{"compound": "CuAuIn2Te2Se2", "space_group": "C2", "method": "r²SCAN+rVV10", "volume [Å³/atom]": 28.4}
{"compound": "Lu6Zn23", "space_group": "#225", "method": "DFT (r2SCAN)", "volume [Å³/atom]": 16.4}